{"formula": "protoenstatite (MgSiO3)", "case": "T = 300 K", "xc": "r2SCAN", "median free path (heat carriers) [nm]": 13, "median speed (heat carriers) [km/s]": 3.9, "median lifetime (heat carriers) [ps]": 3.2}
{"formula": "olivine Mn2GeS4", "case": "T = 600 K", "xc": "r2SCAN", "median free path (heat carriers) [nm]": 17, "median speed (heat carriers) [km/s]": 2.7, "median lifetime (heat carriers) [ps]": 5.2}
{"formula": "rhombohedral CsICl2", "sg": "#166", "case": "T = 300 K", "xc": "r2SCAN+rVV10", "median free path (heat carriers) [nm]": 5.8, "median speed (heat carriers) [km/s]": 1.4, "median lifetime (heat carriers) [ps]": 3.2}
{"formula": "orthorhombic KTb2CuS4", "sg": "#63", "case": "T = 300 K", "xc": "r2SCAN", "median free path (heat carriers) [nm]": 34, "median speed (heat carriers) [km/s]": 2.2, "median lifetime (heat carriers) [ps]": 16}
{"formula": "triclinic C14H12Co3N2O12", "sg": "#2", "case": "T = 300 K", "xc": "r2SCAN+rVV10", "median free path (heat carriers) [nm]": 22, "median speed (heat carriers) [km/s]": 3.0, "median lifetime (heat carriers) [ps]": 7.6}
{"formula": "rhombohedral Rb2Nb6VCl18", "sg": "#148", "case": "T = 600 K", "xc": "r2SCAN+U", "median free path (heat carriers) [nm]": 17, "median speed (heat carriers) [km/s]": 2.0, "median lifetime (heat carriers) [ps]": 7.5}
{"formula": "rhombohedral SrLa2ZrO6", "sg": "#146", "case": "T = 600 K", "xc": "r2SCAN", "median free path (heat carriers) [nm]": 31, "median speed (heat carriers) [km/s]": 2.9, "median lifetime (heat carriers) [ps]": 9.1}
{"formula": "RbNbOBr4", "sg": "C2", "case": "at 300 K", "xc": "r2SCAN+rVV10", "median free path (heat carriers) [nm]": 5.9, "median speed (heat carriers) [km/s]": 1.8, "median lifetime (heat carriers) [ps]": 2.7}
{"formula": "orthorhombic Al2Se2S", "sg": "#44", "case": "T = 600 K", "xc": "r2SCAN+rVV10", "median free path (heat carriers) [nm]": 34, "median speed (heat carriers) [km/s]": 2.4, "median lifetime (heat carriers) [ps]": 12}
{"formula": "trigonal Rb2PtF6", "sg": "#164", "case": "T = 300 K", "xc": "r2SCAN", "median free path (heat carriers) [nm]": 6.8, "median speed (heat carriers) [km/s]": 1.5, "median lifetime (heat carriers) [ps]": 4.3}
{"formula": "orthorhombic In2S3", "sg": "#36", "case": "T = 600 K", "xc": "r2SCAN+rVV10", "median free path (heat carriers) [nm]": 25, "median speed (heat carriers) [km/s]": 1.9, "median lifetime (heat carriers) [ps]": 9.0}
{"formula": "monoclinic LaCuMgSe3", "sg": "#11", "case": "T = 300 K", "xc": "r2SCAN", "median free path (heat carriers) [nm]": 24, "median speed (heat carriers) [km/s]": 2.1, "median lifetime (heat carriers) [ps]": 10}
{"formula": "monoclinic ZnBeTe2", "sg": "#8", "case": "T = 600 K", "xc": "r2SCAN+rVV10", "median free path (heat carriers) [nm]": 72, "median speed (heat carriers) [km/s]": 2.1, "median lifetime (heat carriers) [ps]": 33}
{"formula": "CdGa2SnAs4", "sg": "I-42m", "case": "at 300 K", "xc": "r2SCAN+rVV10", "median free path (heat carriers) [nm]": 190, "median speed (heat carriers) [km/s]": 2.3, "median lifetime (heat carriers) [ps]": 82}
{"formula": "orthorhombic Ba2YInS5", "sg": "#36", "case": "T = 600 K", "xc": "r2SCAN+rVV10", "median free path (heat carriers) [nm]": 11, "median speed (heat carriers) [km/s]": 2.0, "median lifetime (heat carriers) [ps]": 5.4}
{"formula": "γ-orthorhombic B", "case": "T = 300 K", "xc": "r2SCAN", "median free path (heat carriers) [nm]": 170, "median speed (heat carriers) [km/s]": 9.0, "median lifetime (heat carriers) [ps]": 16}